Compound, Symmetry, Case, Theory, Remark, Result
ordered W0.5Mo0.5O3, "P4/mmm, no. 123", -, LDA, -, energy of formation -2.4 eV per atom
zirconium(III) nitride, "Fm-3m, no. 225", on the lattice of TiN, PBE, without LO-TO splitting, top optical phonon 710 cm⁻¹
hexagonal molybdenum(IV) telluride, -, +2% biaxial strain in the (0001) plane, rVV10, -, "energy relative to the unstrained cell 8.501 meV/atom; mean in-plane stress, positive in tension 2.507 GPa"
ordered Ge2.5Si0.5N4, "I-4, no. 82", -, PBEsol, -, volume 11 Å³ per atom